At the r2SCAN+rVV10 level, BF₃ adsorbed at the bare (0001) face of α-Al₂O₃ (coverage 0.73 per nm², intact) (remark: not checked against measurements; partly dissociated, with a bond stretched by over 18%) shows an adsorption energy, defined as E(adsorbate/surface) − E(surface) − E(free adsorbate) of -1.79 eV.
According to HSE06-D3//r2SCAN+rVV10, HfBr₄ adsorbed on α-cristobalite SiO₂(101) with 2.4 –OSi(CH3)3 and 2.4 –OH per nm² (coverage 0.61 per nm², intact) (remark: not checked against measurements; distant slab atoms move, so it may depend on the cell's size; one of several forms of this termination) has an adsorption energy, defined as E(adsorbate/surface) − E(surface) − E(free adsorbate) of -1.08 eV.
According to RPBE-D3//r2SCAN+rVV10, atomic N adsorbed on bare wurtzite ZnO(10-10) (coverage 0.75 per nm²) (remark: not checked against measurements; a bond of the surface opens) has an adsorption energy, defined as E(adsorbate/surface) − E(surface) − E(free adsorbate) of -2.30 eV and an E_ads (vs. ½ N₂) of 2.75 eV.
At the ωB97M-V//r2SCAN+rVV10 level, EtOH adsorbed on Si(100)-(2×1), with one F on each dimer atom (coverage 0.85 per nm², intact) (remark: not checked against measurements) shows an adsorption energy, defined as E(adsorbate/surface) − E(surface) − E(free adsorbate) of -0.66 eV.
At the HSE06-D3//r2SCAN+rVV10 level, AlMe3 adsorbed on a free monolayer of h-BN (coverage 0.74 per nm², intact) (remark: not checked against measurements; counts from the monomer, though the vapour can be largely dimers) shows an adsorption energy, defined as E(adsorbate/surface) − E(surface) − E(free adsorbate) of -0.59 eV.
At the RPA+rSE@PBEsol//r2SCAN+rVV10 level, ZrCl₄ adsorbed on the fluorinated m-HfO₂(1̄11) surface with a surface F density of 18.3 nm⁻² (coverage 0.76 per nm², intact) (remark: not checked against measurements; partly dissociated, with a bond stretched by over 18%; the surface is metastable, as it has a lower form) shows an adsorption energy, defined as E(adsorbate/surface) − E(surface) − E(free adsorbate) of -1.04 eV.
According to r2SCAN+rVV10, ZnEt2 adsorbed on TiN(111), with a full layer of O in the places of the next N (coverage 0.68 per nm², intact) (remark: not checked against measurements; an idealized termination) has an adsorption energy, defined as E(adsorbate/surface) − E(surface) − E(free adsorbate) of -0.54 eV.
According to ωB97M-V//r2SCAN+rVV10, atomic O adsorbed on 4H-SiC(0001), with one OH on each top Si atom (coverage 1.02 per nm²) (remark: not checked against measurements; an idealized termination; at best metastable, as a reacted form is lower in r2SCAN+rVV10) has an adsorption energy, defined as E(adsorbate/surface) − E(surface) − E(free adsorbate) of -0.32 eV and an E_ads (vs. ½ O₂) of 2.36 eV.